Simulation summary

InTe in Fm-3m (-3% uniaxial strain along [111], other dimensions held) was studied in r2SCAN (remark: without LO-TO splitting), where its top zone-centre optical mode equals 92 cm-1.